First-principles data

formula, space group, theory, shear modulus [GPa], modulus of elasticity in tension [GPa], Poisson's ratio ν, ρ [g cm⁻³], bulk modulus of elasticity [GPa], universal anisotropy index A^U
CrNi2Cu, P4/mmm, r²SCAN, 91.8, 235, 0.28, 8.62, 178, 1.1